CaMgCo₂H₆ in P4/mmm, no. 123 by r2SCAN -> calculated density 3.91 g/cm³, formation energy ΔE_cp relative to the most competing phases 39 meV atom⁻¹, cohesive energy E_c 3.08 eV per atom
glaserite-type Rb₃Lu(PO₄)₂ by HSEsol -> formation enthalpy -2.7 eV per atom